DFT results

DFT (r2SCAN) run on rhombohedral KIn(SeO₄)₂ (No. 148) finished: mean Bader basin volume (K) = 21.0 Å³, mean Bader basin volume (In) = 11.4 Å³, mean Bader basin volume (Se) = 8.4 Å³, mean Bader basin volume (O) = 16.4 Å³